Computed values

Within PBEsol, rhombohedral Ga₇P₄As₃ (R3) is found to have a hole conductivity effective mass (directional harmonic mean) of 0.156 mₑ, a Voigt–Reuss–Hill shear modulus of 48.76 GPa, an E_VRH of 121.1 GPa, a C11 of 151.4 GPa and a C12 of 46.11 GPa.